Simulation summary

PBE-D4 predicts that a silica zeolite of LAU topology with 0 Ge and zinc sited at framework aluminum has a CO binding energy of 71.8 kJ/mol, a CO2 binding energy of 60.8 kJ/mol, a mass density (ρ) of 1.98 g/cm³ and a pore limiting diameter of 3.0 Å.